Computed values

| crystal | symmetry | functional | result |
|---|---|---|---|
| Na2ZnSnS4 | I-42m | r2SCAN meta-GGA | elastic constant C44 3.66 GPa; highest zone-centre vibration of the computed cell 343.1 cm⁻¹; Poisson's ratio (Hill average) 0.401 |
| InSnSb | P6$_3$mc | PET-MAD-S 1.6 (machine-learned potential) | elastic constant C44 25.86 GPa; Poisson's ratio (Hill average) 0.261; longitudinal speed of sound in a polycrystal 2.837 km/s; transverse speed of sound in a polycrystal 1.613 km/s; elastic Debye temperature 171.0 K |
| Cu$_8$Ge | I4/mmm | PET-OMat-S (machine-learned potential) | elastic constant C44 63.53 GPa; Poisson's ratio (Hill average) 0.356; longitudinal speed of sound in a polycrystal 4.540 km/s; transverse speed of sound in a polycrystal 2.147 km/s; elastic Debye temperature 312.2 K |
| LaNiBi | F$\bar{4}$3m | DFT (PBEsol) | elastic constant C44 28.40 GPa; Poisson's ratio (Hill average) 0.277; longitudinal speed of sound in a polycrystal 3.852 km/s; transverse speed of sound in a polycrystal 2.138 km/s; elastic Debye temperature 244.9 K |
| Mg$_4$Zn$_3$NiO$_8$ | P3m1 | SevenNet-0 (machine-learned potential) | elastic constant C44 39.03 GPa; highest zone-centre vibration of the computed cell 521.5 cm⁻¹; Poisson's ratio (Hill average) 0.351; longitudinal speed of sound in a polycrystal 6.413 km/s; transverse speed of sound in a polycrystal 3.071 km/s; elastic Debye temperature 446.2 K |
| Nb$_2$Ir$_9$Rh | P4/mmm | PET-OMat-S (machine-learned potential) | elastic constant C44 229.9 GPa; Poisson's ratio (Hill average) 0.244 |
| Nb$_4$Co$_3$ | P6/mmm | PET-OMat-S (machine-learned potential) | elastic constant C44 58.49 GPa; highest zone-centre vibration of the computed cell 362.6 cm⁻¹; Poisson's ratio (Hill average) 0.300; longitudinal speed of sound in a polycrystal 5.862 km/s; transverse speed of sound in a polycrystal 3.132 km/s; elastic Debye temperature 424.5 K |
| Y$_3$IrNi$_2$Al$_3$ | P$\bar{6}$2m | SevenNet-0 (machine-learned potential) | elastic constant C44 23.47 GPa; Poisson's ratio (Hill average) 0.398; longitudinal speed of sound in a polycrystal 4.339 km/s; transverse speed of sound in a polycrystal 1.790 km/s; elastic Debye temperature 227.1 K |
| Y4CSn2 | I4/mmm | DFT (PBEsol) | elastic constant C44 26.97 GPa; Poisson's ratio (Hill average) 0.249; longitudinal speed of sound in a polycrystal 4.814 km/s; transverse speed of sound in a polycrystal 2.784 km/s; elastic Debye temperature 313.6 K |
| LaAu$_2$ZnAl | F222 | MACE-MPA-0 (machine-learned potential) | elastic constant C44 26.79 GPa; Poisson's ratio (Hill average) 0.408; longitudinal speed of sound in a polycrystal 3.216 km/s; transverse speed of sound in a polycrystal 1.267 km/s; elastic Debye temperature 154.0 K |
| Pd$_3$Cu$_2$ | P4/mmm | EAM (force field) | elastic constant C44 72.58 GPa; Poisson's ratio (Hill average) 0.372; longitudinal speed of sound in a polycrystal 4.469 km/s; transverse speed of sound in a polycrystal 2.015 km/s; elastic Debye temperature 282.6 K |
| KLiTlSb | R3m | PET-OMAD-S (machine-learned potential) | elastic constant C44 7.71 GPa; Poisson's ratio (Hill average) 0.268; longitudinal speed of sound in a polycrystal 2.563 km/s; transverse speed of sound in a polycrystal 1.444 km/s; elastic Debye temperature 152.0 K |